First-principles data

Compound & Symmetry & Theory & Remark & Energy of mixing from Na2TiF6 and Cu2TiF6 in the P-31m structure [meV/atom] \\
\hline
NaCuTiF6 & P312, trigonal & MS1 & doubtful: the cell and its end members may not have kept one structure & 3.237 \\